Computed values

NiPdCoFe (space group Pmmm) by BLYP -> density of states within about 0.2 eV of the Fermi energy 0.681 states/eV per atom, mean magnitude of the group velocity on the Fermi surface 3.755 10⁵ m/s, spin polarisation of the electronic states near the Fermi level -56.42 %, largest local magnetic moment (spin contribution) 2.817 μ_B
PbGaY (space group P-62m) by AM05 (remark: doubtful) -> density of states within about 0.2 eV of the Fermi energy 0.515 states/eV per atom